1. a-GaZnO (Ga:Zn = 2:1), Ga atom (neighbours O at 1.80, 1.86 and 1.92 Å; H at 1.65 Å; nearest metal Zn at 3.06 Å; 1.65 Å from the defect) at an O vacancy holding one H (charge +1; as H on metal; the missing O was bonded to 2 Ga and 1 Zn; nearest metals Zn at 1.9 Å, Ga at 2.0 Å, Ga at 2.5 Å, Ga at 3.1 Å and Ga at 3.2 Å): HSE06 ΔSCF on r²SCAN geometries (remark: not checked against measurements; a learned potential made the glass; without the cell's charged background, about 0.2 eV higher per unit of positive charge) ΔBE(Ga 2p) relative to the Ga mean in the defect-free film 0.43 eV
2. amorphous In-Ga-Zn oxide (In:Ga:Zn = 2:1:1), Ga atom (with a share of the trapped electrons; neighbours O at 1.84, 1.87 and 1.88 Å; nearest metal In at 2.64 Å; 1.71 Å from the defect) at an O vacancy with one H 2.3 Å away (charge -1; as H on metal; the missing O was bonded to 1 In and 2 Ga; the metals nearest to the vacant site are Ga at 1.7 Å, In at 1.7 Å, Ga at 2.2 Å, Zn at 3.2 Å and In at 3.2 Å): LAK ΔSCF on r²SCAN geometries (remark: not checked against measurements; a learned potential made the glass; it may ionize in a larger cell; metals trap two of the electrons, and in HSE06 such forms are almost never as stable as charge +1; without the cell's charged background, about 0.2 eV higher per unit of positive charge) ΔBE(Ga 2p) relative to the Ga mean in the defect-free film -0.44 eV
3. wurtzite gallium nitride, lead on the gallium site, charge +1, atom: Ga with 4 N at 1.93 to 1.96 Å, 3.3 Å from the defect: PBEsol ΔSCF on r²SCAN geometries (remark: such values missed their lab check, which had only other elements) ΔBE(Ga 2p) vs. defect-free bulk 0.42 eV
4. amorphous In-Ga-Zn-O (In:Ga:Zn = 10:1:1), Ga atom (neighbours O at 1.80, 1.82, 1.87 and 1.87 Å; nearest metal Zn at 3.03 Å), defect-free, quenched sample 6: LAK ΔSCF on r²SCAN geometries (remark: not checked against measurements; a learned potential made the glass) ΔBE(Ga 2p) relative to the Ga mean in the defect-free film -0.27 eV
5. GaN(11̄00)–SiO₂ interface structure, Ga atom (bonded to 3 N at 1.93 to 1.96 Å; 1.9 Å from the defect's centre; 4.4 Å into the GaN from the interface) (the lower in binding energy of 2 such) at an N vacancy (charge +1; 3.4 Å into the GaN from the interface) in a stack: r²SCAN ΔSCF on HSE06 geometries (remark: atoms' shifts narrowly missed their lab check; one small model of the interface) Ga 2p core-level shift (CLS) from the mean binding energy inside the GaN in the absence of the defect 0.50 eV
6. amorphous In-Ga oxide (In:Ga = 1:2), Ga atom (neighbours O at 1.83, 1.96, 2.05 and 2.07 Å; H at 1.68 Å; nearest metal Ga at 2.94 Å; 1.68 Å from the defect) at an O vacancy holding two H (charge 0; as two H on metals; the missing O was bonded to 1 In and 2 Ga; nearest metals Ga at 2.0 Å, Ga at 2.2 Å, In at 2.3 Å, Ga at 2.8 Å and Ga at 3.5 Å): HSE06 ΔSCF on r²SCAN geometries (remark: not checked against measurements; a learned potential made the glass) ΔBE(Ga 2p) relative to the Ga mean in the defect-free film -0.06 eV
7. amorphous In-Ga-Zn oxide (In:Ga:Zn = 3:1:1), Ga atom (neighbours O at 1.81, 1.82, 1.89 and 1.95 Å; nearest metal In at 3.00 Å), defect-free, quenched sample 6: LAK ΔSCF on r²SCAN geometries (remark: not checked against measurements; a learned potential made the glass) ΔBE(Ga 2p) relative to the Ga mean in the defect-free film 0.36 eV
8. zinc-blende GaAs (space group F-43m), Bi on Ga's site, charge +2, atom: Ga with 4 As at 2.44 to 2.48 Å, 4.1 Å from the defect: r²SCAN ΔSCF (remark: such values missed their lab check, which had only other elements; one k-point can split like atoms by about 0.3 eV) ΔBE(Ga 2p) vs. defect-free bulk 0.51 eV, Ga 2p BE shift due to initial-state effects, relative to the perfect lattice 0.53 eV, final-state term of the Ga 2p CLS (referenced to the defect-free bulk) -0.02 eV
9. amorphous In-Ga-Zn-O (In:Ga:Zn = 4:1:1), nearest metal to an H on metal at an O vacancy holding one H (charge +1): r²SCAN ΔSCF (remark: not checked against measurements; a learned potential made the glass; without the cell's charged background, about 0.2 eV higher per unit of positive charge) Ga 2p XPS binding-energy shift from the element's average in the defect-free film (mean over 6 Ga-occupied sites) 0.16 eV, lowest Ga 2p binding energy shift among 6 Ga sites with respect to the Ga average in the defect-free film -0.01 eV, XPS binding-energy shift of Ga 2p from the gallium average in the defect-free film (highest value among 6 sites where the probed atom is Ga) 0.53 eV
10. a-GaZnO (Ga:Zn = 5:1), Ga atom (neighbours O at 1.77, 1.85, 1.89 and 1.94 Å; nearest metal Ga at 2.79 Å; 2.57 Å from the defect) at an O vacancy (charge +2; the missing O was bonded to 3 Ga; nearest metals Ga at 1.6 Å, Ga at 2.2 Å, Ga at 2.6 Å, Ga at 3.3 Å and Ga at 3.4 Å): HSE06 ΔSCF on r²SCAN geometries (remark: not checked against measurements; a learned potential made the glass; includes a lasting rearrangement of the glass; without the cell's charged background, about 0.2 eV higher per unit of positive charge) ΔBE(Ga 2p) relative to the Ga mean in the defect-free film 0.37 eV
11. a-InGaO (In:Ga = 1:5), Ga atom (neighbours O at 1.93, 1.94, 1.98 and 1.99 Å; H at 1.58 Å; nearest metal Ga at 2.85 Å; 1.58 Å from the defect) at interstitial H (charge -1; as H on metal; nearest metals Ga at 1.6 Å, Ga at 2.1 Å, In at 2.9 Å, Ga at 3.0 Å and Ga at 3.0 Å): HSE06 ΔSCF on r²SCAN geometries (remark: not checked against measurements; a learned potential made the glass; usually not the lowest form at this charge; without the cell's charged background, about 0.2 eV higher per unit of positive charge) ΔBE(Ga 2p) relative to the Ga mean in the defect-free film -0.62 eV
12. low-density a-InGaZnO₄ (ρ = 5.53 g/cm³), Ga atom (with a share of the trapped electrons; neighbours O at 1.87, 1.91 and 1.92 Å; nearest metal Zn at 2.49 Å; 1.89 Å from the defect) at an O vacancy holding one H (charge -1; as H on metal; the missing O was bonded to 1 Ga and 2 Zn; nearest metals Zn at 1.2 Å, Zn at 1.8 Å, Ga at 1.9 Å, Zn at 3.3 Å and Ga at 3.8 Å): HSE06 ΔSCF on r²SCAN geometries (remark: not checked against measurements; a learned potential made the glass; it may ionize in a larger cell; metals trap two of the electrons, and in HSE06 such forms are almost never as stable as charge +1; without the cell's charged background, about 0.2 eV higher per unit of positive charge) ΔBE(Ga 2p) relative to the Ga mean in the defect-free film -1.29 eV
13. pseudomorphic Al₀.₂₅Ga₀.₇₅N/GaN(0001), Ga atom (bonded to 3 N at 1.97 to 2.08 Å and 1 Ga at 2.67 Å; 1.8 Å from the defect's centre; 3.5 Å into the GaN from the interface at the Ga face (0001) of GaN) at an N vacancy (charge -1; 4.2 Å into the GaN from the interface at the Ga face (0001) of GaN) in a stack: HSE06 ΔSCF (remark: atoms' shifts narrowly missed their lab check; one small model of the interface; the alloy is an ordered stand-in) Ga 2p core-level shift (CLS) from the mean binding energy inside the GaN in the absence of the defect -0.83 eV
14. am-Ga₂O₃, Ga atom (neighbours O at 1.87, 1.93, 1.97 and 1.99 Å; H at 1.63 Å; nearest metal Ga at 3.02 Å; 1.63 Å from the defect) at interstitial H (charge -1; as H on metal; nearest metals Ga at 1.6 Å, Ga at 1.8 Å, Ga at 2.8 Å, Ga at 2.9 Å and Ga at 3.0 Å): HSE06 ΔSCF on r²SCAN geometries (remark: not checked against measurements; a learned potential made the glass; usually not the lowest form at this charge; without the cell's charged background, about 0.2 eV higher per unit of positive charge) ΔBE(Ga 2p) relative to the Ga mean in the defect-free film -0.46 eV
15. a-GaZnO (Ga:Zn = 1:1), Ga atom (with a share of the trapped electrons; neighbours O at 1.90, 1.91 and 1.91 Å; nearest metal Ga at 2.54 Å; 1.88 Å from the defect) at an O vacancy (charge 0; the missing O was bonded to 3 Ga; nearest metals Ga at 1.5 Å, Ga at 1.9 Å, Ga at 2.1 Å, Zn at 3.2 Å and Zn at 3.6 Å): r²SCAN ΔSCF (remark: not checked against measurements; a learned potential made the glass; includes a lasting rearrangement of the glass) ΔBE(Ga 2p) relative to the Ga mean in the defect-free film -0.49 eV
16. amorphous In-Ga-Zn-O (In:Ga:Zn = 1:2:1), Ga atom (neighbours O at 1.85, 1.92 and 1.92 Å; H at 1.53 Å; nearest metal Ga at 2.94 Å; 1.53 Å from the defect) at interstitial H (charge -1; as H on metal; nearest metals Ga at 1.5 Å, Zn at 2.3 Å, Ga at 3.1 Å, Ga at 3.2 Å and Ga at 3.2 Å): LAK ΔSCF on r²SCAN geometries (remark: not checked against measurements; a learned potential made the glass; usually not the lowest form at this charge; without the cell's charged background, about 0.2 eV higher per unit of positive charge) ΔBE(Ga 2p) relative to the Ga mean in the defect-free film 0.32 eV
17. a-InGaO (In:Ga = 3:1), nearest metal to an H on metal at an O vacancy holding two H (charge +2): HSE06 ΔSCF on r²SCAN geometries (remark: not checked against measurements; a learned potential made the glass; without the cell's charged background, about 0.2 eV higher per unit of positive charge; some sites include a lasting rearrangement of the glass) Ga 2p XPS binding-energy shift from the element's average in the defect-free film (mean over 5 Ga-occupied sites) 0.17 eV, lowest Ga 2p binding energy shift among 5 Ga sites with respect to the Ga average in the defect-free film -0.21 eV, XPS binding-energy shift of Ga 2p from the gallium average in the defect-free film (highest value among 5 sites where the probed atom is Ga) 0.54 eV
18. a-InGaO (In:Ga = 2:1), Ga atom (neighbours O at 1.89, 1.89, 1.90 and 2.16 Å; H at 1.69 Å; nearest metal Ga at 3.09 Å; 1.69 Å from the defect) at interstitial H (charge -1; as H on metal; nearest metals Ga at 1.7 Å, In at 2.2 Å, In at 2.8 Å, Ga at 2.9 Å and Ga at 3.1 Å): LAK ΔSCF on r²SCAN geometries (remark: not checked against measurements; a learned potential made the glass; the structure isn't a minimum in HSE06; usually not the lowest form at this charge; without the cell's charged background, about 0.2 eV higher per unit of positive charge) ΔBE(Ga 2p) relative to the Ga mean in the defect-free film -0.38 eV
19. amorphous In-Ga-Zn-O (In:Ga:Zn = 2:1:3), Ga atom (neighbours O at 1.90, 1.91, 1.92, 1.98 and 2.14 Å; nearest metal Zn at 2.78 Å), defect-free, quenched sample 7: r²SCAN ΔSCF (remark: not checked against measurements; a learned potential made the glass) ΔBE(Ga 2p) relative to the Ga mean in the defect-free film 0.13 eV
20. zinc-blende gallium phosphide, pair made of interstitial hydrogen and a phosphorus-site vacancy, charge +2, atom: Ga with 1 H at 1.63 Å and 3 P at 2.36 Å, 1.6 Å from the defect: r²SCAN ΔSCF (remark: such values missed their lab check, which had only other elements; one k-point can split like atoms by about 0.3 eV) ΔBE(Ga 2p) vs. defect-free bulk 0.48 eV, Ga 2p BE shift due to initial-state effects, relative to the perfect lattice 0.43 eV, final-state term of the Ga 2p CLS (referenced to the defect-free bulk) 0.05 eV
21. a-GaZnO (Ga:Zn = 1:2), Ga atom (with a share of the trapped electrons; neighbours O at 1.86, 1.87 and 1.89 Å; nearest metal Ga at 2.62 Å; 1.69 Å from the defect) at an O vacancy (charge 0; the missing O was bonded to 3 Ga and 1 Zn; nearest metals Ga at 1.6 Å, Ga at 1.7 Å, Ga at 2.1 Å, Zn at 2.4 Å and Ga at 3.1 Å): HSE06 ΔSCF on r²SCAN geometries (remark: not checked against measurements; a learned potential made the glass) ΔBE(Ga 2p) relative to the Ga mean in the defect-free film -0.29 eV
22. overlayer of Al₂O₃ on (001)-oriented In₀.₅Ga₀.₅As terminated by cations, Ga atom (bonded to 1 F at 1.79 Å, 1 O at 1.89 Å and 2 As at 2.45 to 2.54 Å; bonded to the added F; 0.6 Å into the In0.5Ga0.5As from the interface) at a Ga dangling bond (backed by two As and one O) with added F (charge 0; 0.1 Å into the In0.5Ga0.5As from the interface) in a stack: r²SCAN ΔSCF on HSE06 geometries (remark: atoms' shifts narrowly missed their lab check; one small model of the interface; the alloy is an ordered stand-in) Ga 2p core-level shift relative to the same atom in the defect-free structure 0.25 eV
23. model 2 of the amorphous SiO₂/amorphous InGaZnO₄ heterostructure, Ga atom (bonded to 3 O at 1.82 to 1.89 Å and 1 N at 1.91 Å; bonded to the added N; 4.1 Å into the amorphous InGaZnO4 from the interface) at an O vacancy with added N (charge -1; 2.2 Å into the amorphous InGaZnO4 from the interface) in a stack: r²SCAN ΔSCF on HSE06 geometries (remark: atoms' shifts narrowly missed their lab check; one small model of the interface; includes a wider rearrangement of the stack) Ga 2p core-level shift relative to the same atom in the defect-free structure -0.46 eV
24. amorphous In-Ga-Zn-O (In:Ga:Zn = 3:2:1), Ga atom (neighbours O at 1.85, 1.91, 1.99, 2.00 and 2.02 Å; nearest metal In at 3.04 Å; 2.62 Å from the defect) at interstitial H (charge +1; as a hydroxyl; nearest metals In at 2.6 Å, In at 2.6 Å, Ga at 2.6 Å, Ga at 2.7 Å and In at 3.0 Å): LAK ΔSCF on r²SCAN geometries (remark: not checked against measurements; a learned potential made the glass; without the cell's charged background, about 0.2 eV higher per unit of positive charge) ΔBE(Ga 2p) relative to the Ga mean in the defect-free film 0.06 eV
25. CuAu-I ordered InGaAs₂, iridium on the gallium site, In and Ga in alternate (001) planes (the real alloy is mostly random), charge +2, atom: Ga with 4 As at 2.46 to 2.56 Å, 4.2 Å from the defect: PBEsol ΔSCF on r²SCAN geometries (remark: such values missed their lab check, which had only other elements; one k-point can split like atoms by about 0.3 eV; less sure, as charge may have moved towards the hole) ΔBE(Ga 2p) vs. defect-free bulk 0.26 eV
26. amorphous In-Ga-Zn-O (In:Ga:Zn = 4:2:3), Ga atom (with a share of the trapped electrons; neighbours O at 1.84, 1.91 and 2.11 Å; nearest metal Zn at 2.46 Å; 1.49 Å from the defect) at an O vacancy with one H 2.2 Å away (charge -1; as H on metal; the missing O was bonded to 1 In, 1 Ga and 2 Zn; the metals nearest to the vacant site are Zn at 1.4 Å, Ga at 1.5 Å, Zn at 2.0 Å, In at 2.4 Å and Zn at 3.4 Å): HSE06 ΔSCF on r²SCAN geometries (remark: not checked against measurements; a learned potential made the glass; it may ionize in a larger cell; metals trap two of the electrons, and in HSE06 such forms are almost never as stable as charge +1; without the cell's charged background, about 0.2 eV higher per unit of positive charge) ΔBE(Ga 2p) relative to the Ga mean in the defect-free film -0.64 eV
27. amorphous In-Ga-Zn oxide (In:Ga:Zn = 1:1:2), Ga atom (with a share of the trapped electrons; neighbours O at 1.85, 2.00 and 2.00 Å; nearest metal In at 2.67 Å; 3.93 Å from the defect) at interstitial H (charge -1; as a hydroxyl; nearest metals Zn at 2.5 Å, Zn at 2.6 Å, Zn at 2.6 Å, Zn at 2.6 Å and In at 2.7 Å): LAK ΔSCF on r²SCAN geometries (remark: not checked against measurements; a learned potential made the glass; it may ionize in a larger cell; metals trap two of the electrons, and in HSE06 such forms are almost never as stable as charge +1; includes a lasting rearrangement of the glass; without the cell's charged background, about 0.2 eV higher per unit of positive charge) ΔBE(Ga 2p) relative to the Ga mean in the defect-free film -0.59 eV